DFT results

[LAK on r²SCAN geometries] amorphous-phase InGaZnO₄, Zn atom (bonded to 4 O; 3.48 Å from the defect) at interstitial H (charge -1; as H on metal; nearest metals Zn at 1.7 Å, Zn at 1.8 Å, Ga at 3.0 Å, Ga at 3.0 Å and Zn at 3.2 Å) (remark: such values missed their lab check; a learned potential made the glass; usually not the lowest form at this charge): ⁶⁷Zn NQCC (C_Q) = -19.2 MHz